r²SCAN+rVV10 gives MnAgBr4 (space group #14) a crystallographic density D$_{x}$ of 5.02 g/cm^3, an energy above the lowest-energy combination of other phases of 21 meV/atom and a cohesive energy of 2.85 eV atom⁻¹.
r²SCAN predicts that CaAg2Zn3 (space group P6/mmm) has a crystallographic density D$_{x}$ of 6.79 g/cm^3, an energy above the lowest-energy combination of other phases of -1 meV/atom, a cohesive energy of 2.28 eV atom⁻¹ and a DOS(E$_{F}$) of 0.39 per eV per atom.
r²SCAN+rVV10 predicts that chalcopyrite silver indium diselenide has a crystallographic density D$_{x}$ of 5.73 g/cm^3, an energy above the lowest-energy combination of other phases of -18 meV/atom and a cohesive energy of 3.30 eV atom⁻¹. Measurements on AgInSe2 (I-42d) find a density of 5.81 g/cm³ (chalcopyrite, X-ray) and a cohesive energy of 3.122 eV per atom (heat of atomization).
r²SCAN predicts that Au$_{5}$Sn$_{2}$ (space group C2/c) has a crystallographic density D$_{x}$ of 14.01 g/cm^3, an energy above the lowest-energy combination of other phases of 33 meV/atom, a cohesive energy of 3.42 eV atom⁻¹ and a DOS(E$_{F}$) of 0.29 per eV per atom.
r²SCAN predicts that Bi$_{2}$O$_{2}$(SO$_{4}$) (space group C2/c) has a crystallographic density D$_{x}$ of 7.68 g/cm^3, an energy above the lowest-energy combination of other phases of -44 meV/atom and a cohesive energy of 4.21 eV atom⁻¹.
r²SCAN predicts that Tb$_{4}$ZnSi$_{3}$ (space group Pmc2$_{1}$) (spin polarization neglected) has a crystallographic density D$_{x}$ of 7.27 g/cm^3 and a DOS(E$_{F}$) of 0.661 per eV per atom.
r²SCAN+rVV10 predicts that Ge$_{2}$SbTe$_{4}$ (space group C2/m) has a crystallographic density D$_{x}$ of 6.12 g/cm^3, an energy above the lowest-energy combination of other phases of 87 meV/atom, a cohesive energy of 3.00 eV atom⁻¹ and a DOS(E$_{F}$) of 0.36 per eV per atom. When Ge2SbTe4 (amorphous) is measured, the density is 5.9 g/cm³ (film, X-ray reflectometry).
r²SCAN+rVV10 gives Ag$_{4}$Sn (space group I4/m) a crystallographic density D$_{x}$ of 10.10 g/cm^3, an energy above the lowest-energy combination of other phases of 11 meV/atom, a cohesive energy of 3.22 eV atom⁻¹ and a DOS(E$_{F}$) of 0.25 per eV per atom. In experiments on Ag4Sn (Mg type (hP2), P63/mmc), the density is 10 g/cm³.
r²SCAN gives enargite-type copper thiophosphate a crystallographic density D$_{x}$ of 4.24 g/cm^3, an energy above the lowest-energy combination of other phases of -64 meV/atom and a cohesive energy of 3.73 eV atom⁻¹.
r²SCAN+rVV10 gives ordered ZnSe$_{0.75}$S$_{0.25}$ (space group R3m) a crystallographic density D$_{x}$ of 5.09 g/cm^3, an energy above the lowest-energy combination of other phases of 9 meV/atom and a cohesive energy of 3.09 eV atom⁻¹.
r²SCAN gives BaLa$_{2}$Ta$_{2}$N$_{6}$ (space group I4/mmm) a crystallographic density D$_{x}$ of 8.05 g/cm^3, an energy above the lowest-energy combination of other phases of 25 meV/atom, a cohesive energy of 6.45 eV atom⁻¹ and a DOS(E$_{F}$) of 0.04 per eV per atom.
r²SCAN predicts that lithium magnesium nitride (space group Pnma) has a crystallographic density D$_{x}$ of 2.43 g/cm^3, an energy above the lowest-energy combination of other phases of -63 meV/atom and a cohesive energy of 3.47 eV atom⁻¹. Measurements on LiMgN (antifluorite type) find a density of 2.41 g/cm³.
r²SCAN+rVV10 gives NbNi$_{2}$Se$_{3}$ (space group P2$_{1}$/m) a crystallographic density D$_{x}$ of 6.45 g/cm^3, an energy above the lowest-energy combination of other phases of 19 meV/atom, a cohesive energy of 4.74 eV atom⁻¹ and a DOS(E$_{F}$) of 0.59 per eV per atom.
r²SCAN gives ZrIrAl (space group Amm2) a crystallographic density D$_{x}$ of 10.17 g/cm^3, an energy above the lowest-energy combination of other phases of 125 meV/atom, a cohesive energy of 6.37 eV atom⁻¹ and a DOS(E$_{F}$) of 0.62 per eV per atom.
r²SCAN predicts that Y$_{16}$RhHf$_{15}$O$_{56}$ (space group R$\bar{3}$m) has a crystallographic density D$_{x}$ of 7.45 g/cm^3, an energy above the lowest-energy combination of other phases of 37 meV/atom and a cohesive energy of 7.44 eV atom⁻¹.
r²SCAN+rVV10 predicts that Ti$_{5}$Pd (space group Cmmm) has a crystallographic density D$_{x}$ of 5.82 g/cm^3, an energy above the lowest-energy combination of other phases of 50 meV/atom, a cohesive energy of 5.02 eV atom⁻¹ and a DOS(E$_{F}$) of 0.93 per eV per atom.